With DFT (PBE), we obtain for S substituting for N (site 3 of 4) in WMoN2 (P3m1) (1 in 16) a DOS within ~0.4 eV of EF of 0.412 states/eV per atom.